Calculated properties

Hf4C3O [#65]; BLYP+U; DOS within ~0.2 eV of E_F: 0.235 states/eV per atom
AgInAu2Sn2 [#160]; DFT (PBEsol); DOS within ~0.2 eV of E_F: 0.315 states/eV per atom; isotropic shear modulus μ (Hill approximation): 13.18 GPa; Young's modulus (Voigt–Reuss–Hill average): 37.52 GPa; elastic tensor component C11: 102.9 GPa; elastic tensor component C12: 72.69 GPa; elastic tensor component C13: 68.82 GPa
VB2 [#166]; WC; DOS within ~0.2 eV of E_F: 0.199 states/eV per atom
HfTi3C2N2 [P4/mmm]; rev-vdW-DF2; DOS within ~0.2 eV of E_F: 0.323 states/eV per atom
NbMo2RuN4 [P3m1]; SOGGA; DOS within ~0.2 eV of E_F: 0.533 states/eV per atom
PbSi3Ge4 [#156]; r2SCAN+SOC; DOS within ~0.2 eV of E_F: 0.133 states/eV per atom
LaYPtGe [#38]; DFT (PBEsol); DOS within ~0.2 eV of E_F: 0.561 states/eV per atom; mean magnitude of the group velocity on the Fermi surface: 2.998 10⁵ m/s; isotropic shear modulus μ (Hill approximation): 32.18 GPa; Young's modulus (Voigt–Reuss–Hill average): 85.79 GPa; direction-averaged Drude plasma frequency: 2.674 eV; direction-averaged ρλ: 29.61 10⁻¹⁶ Ω m²
WRu3Cu2 [#123], lattice fixed to that of WPt3Cu2; HSE06 hybrid DFT; DOS within ~0.2 eV of E_F: 1.137 states/eV per atom
NiAs-type AlAs [P63/mmc], -2.4% biaxial strain in the (0001) plane; r2SCAN meta-GGA; DOS within ~0.2 eV of E_F: 0.195 states/eV per atom; mean magnitude of the group velocity on the Fermi surface: 6.137 10⁵ m/s; average in-plane stress (tensile positive): -4.331 GPa
Y2TeSe [#160], -1.5% axial strain in the [11-20] direction; DFT-LDA; DOS within ~0.2 eV of E_F: 0.208 states/eV per atom
Ti6Si2As [#189]; HSE06 hybrid DFT; DOS within ~0.2 eV of E_F: 0.278 states/eV per atom
Sc4AsSe3 [Cmmm], +3% biaxial strain in the (001) plane, other dimensions held; DFT (PBEsol); DOS within ~0.2 eV of E_F: 0.498 states/eV per atom; ΔE vs. the undeformed cell: 21.07 meV per atom; average in-plane stress (tensile positive): 5.316 GPa
Ga2Al2N3As [#156], (0001)-plane biaxial strain: +3%, cell clamped out of plane; HSE06 hybrid DFT; DOS within ~0.2 eV of E_F: 0.054 states/eV per atom; ΔE vs. the undeformed cell: 24.59 meV per atom; average in-plane stress (tensile positive): 9.250 GPa
Ge5Sn [#156]; WC; DOS within ~0.2 eV of E_F: 0.056 states/eV per atom
In3B2As5 [#119]; BLYP; DOS within ~0.2 eV of E_F: 0.072 states/eV per atom
HfRu2In [Fm-3m]; DFT (PBEsol); DOS within ~0.2 eV of E_F: 1.082 states/eV per atom; mean magnitude of the group velocity on the Fermi surface: 2.831 10⁵ m/s; isotropic shear modulus μ (Hill approximation): 84.40 GPa; Young's modulus (Voigt–Reuss–Hill average): 222.4 GPa; elastic tensor component C11: 289.1 GPa; elastic tensor component C12: 159.8 GPa
Ga4NP2Sb [#156], +2% uniaxial deformation along [1-100], cell otherwise fixed; AM05; DOS within ~0.2 eV of E_F: 0.110 states/eV per atom
Pd5Sn [#12]; AM05; DOS within ~0.2 eV of E_F: 0.733 states/eV per atom
In4AuSb5 [#44]; r2SCAN meta-GGA; DOS within ~0.2 eV of E_F: 0.459 states/eV per atom
rocksalt NbC, +1.5% axial strain in the [111] direction; optB88-vdW; DOS within ~0.2 eV of E_F: 0.383 states/eV per atom; mean magnitude of the group velocity on the Fermi surface: 7.742 10⁵ m/s; ΔE vs. the undeformed cell: 3.159 meV per atom; uniaxial stress σ (positive in tension): 6.090 GPa
TiNiCuAl [#216]; HSE06 hybrid DFT; DOS within ~0.2 eV of E_F: 0.301 states/eV per atom; mean magnitude of the group velocity on the Fermi surface: 4.687 10⁵ m/s
Zr2Cd [#194], lattice fixed to that of Zr2In; HSE06 hybrid DFT; DOS within ~0.2 eV of E_F: 1.122 states/eV per atom
La2Ag2SiGa [#156]; r2SCAN meta-GGA; DOS within ~0.2 eV of E_F: 0.747 states/eV per atom; direction-averaged Drude plasma frequency: 2.688 eV; unscreened plasma energy in the basal plane: 3.043 eV; free-carrier plasma energy in the c direction: 1.777 eV; direction-averaged ρλ: 28.71 10⁻¹⁶ Ω m²; basal-plane resistivity scaling figure of merit (ρ_0λ): 22.35 10⁻¹⁶ Ω m²
PdZnAgCu [#99]; HSE06 hybrid DFT (remark: doubtful: it relaxed to a cell whose proportions differ from the given one's by over 8%); DOS within ~0.2 eV of E_F: 0.259 states/eV per atom; mean magnitude of the group velocity on the Fermi surface: 9.822 10⁵ m/s; elastic tensor component C11: 108.3 GPa; elastic tensor component C12: 114.2 GPa; elastic tensor component C13: 109.1 GPa; elastic tensor component C33: 135.0 GPa